Computed values

| compound | space group | case | method | result |
|---|---|---|---|---|
| Ba₂AuN | R3̄m, rhombohedral | (112̄0)-oriented surface, 6.0 Å thick film | HSE06 | theoretical minimum vertical band gap 0.991 eV |
| GaMoO₄F | P4/nmm, tetragonal | - | HSE06 | theoretical minimum vertical band gap 4.748 eV |
| ScGaO3 | C2/c | (001) surface, 5.3 Å film | PBEsol | theoretical minimum vertical band gap 3.301 eV |
| CuIn₂AsTe₂ | I4̄m2, tetragonal | - | HSE06 | theoretical minimum vertical band gap 0.584 eV; hole conductivity effective mass (directional harmonic mean) 0.144 m_e |